formula, symmetry, system, functional, remark, result
tetragonal La-Ag-Ga-Al compound La2Ag3GaAl4, "P-4m2, no. 115", -, SCAN+rVV10, -, density of electronic states g(E) within roughly 0.4 eV on either side of the Fermi level 0.453 states/eV per atom
tetragonal Mn4Al4Si3Ge, "I4mm, no. 107", -, optPBE-vdW, -, density of electronic states g(E) within roughly 0.4 eV on either side of the Fermi level 0.526 states/eV per atom; DOS spin polarization near EF -44.14 %; largest on-site spin moment 1.593 Bohr magnetons
trigonal Sn2GeSi9, "P3m1, no. 156", "As at the Ge position, 1 in 4", HSE06, -, density of electronic states g(E) within roughly 0.4 eV on either side of the Fermi level 0.128 states/eV per atom
FeCoAl2, P4/mmm, "Zn substituting for Co, 1 in 8", r²SCAN, doubtful, density of electronic states g(E) within roughly 0.4 eV on either side of the Fermi level 0.480 states/eV per atom; DOS spin polarization near EF -42.92 %; total magnetization of the cell 4.13 Bohr magnetons; largest on-site spin moment 1.414 Bohr magnetons
SrIrZnO5, C2/c, "neutral Sr-on-Zn antisite, 32-atom cell", PBEsol+U, "doubtful: the cells may be in different spin or electronic states, so their differences needn't come from the stated change", density of electronic states g(E) within roughly 0.4 eV on either side of the Fermi level 0.632 states/eV per atom; DOS spin polarization near EF -1.86 %; total magnetization of the cell 4.688 Bohr magnetons; largest on-site spin moment 0.975 Bohr magnetons
orthorhombic hafnium tantalum tungsten silicide HfTa2WSi2, "Fmm2, no. 42", "neutral Hf antisite on the W site, 36-atom cell", r²SCAN, -, density of electronic states g(E) within roughly 0.4 eV on either side of the Fermi level 0.547 states/eV per atom
cubic hafnium ruthenium silicide Hf4Ru7Si6, "Im-3m, no. 229", -, r²SCAN, -, density of electronic states g(E) within roughly 0.4 eV on either side of the Fermi level 0.558 states/eV per atom
hexagonal La-Ni-In compound LaNi2In, "P6_3/mmc, no. 194", "Sr at the La position, 1 in 8", HSE06, -, density of electronic states g(E) within roughly 0.4 eV on either side of the Fermi level 0.539 states/eV per atom